Computed values

GaK2F5 (space group P4/mmm, no. 123) was studied in PBEsol, where its elastic constant C33 equals 110.1 GPa, its elastic constant C44 equals 6.31 GPa, its Poisson's ratio (Hill average) equals 0.302, its longitudinal speed of sound in a polycrystal equals 3.730 km/s, its transverse speed of sound in a polycrystal equals 1.988 km/s and its elastic Debye temperature equals 257.0 K.

Within PBEsol, AgNiTi4 (space group P4/mmm, no. 123) is found to have an elastic constant C33 of 166.7 GPa, an elastic constant C44 of 83.99 GPa, a Poisson's ratio (Hill average) of 0.316, a longitudinal speed of sound in a polycrystal of 5.785 km/s, a transverse speed of sound in a polycrystal of 2.999 km/s and an elastic Debye temperature of 401.8 K.

Within PBEsol, GaNiY2 (space group P4/mmm, no. 123) is found to have an elastic constant C33 of 109.3 GPa, an elastic constant C44 of 39.36 GPa, a Drude plasma energy (mean over directions) of 3.643 eV, a Drude plasma energy (in the basal plane) of 3.933 eV, a Drude plasma energy (along c) of 2.978 eV and a resistivity times mean free path, ρλ (mean over directions) of 16.00 10⁻¹⁶ Ω m².

Al2GaN2P (space group I-4m2, no. 119) was studied in PBEsol, where its elastic constant C33 equals 184.4 GPa, its elastic constant C44 equals 91.72 GPa, its Poisson's ratio (Hill average) equals 0.295, its Vickers hardness (empirical estimate) equals 10.17 GPa, its longitudinal speed of sound in a polycrystal equals 7.887 km/s and its transverse speed of sound in a polycrystal equals 4.255 km/s.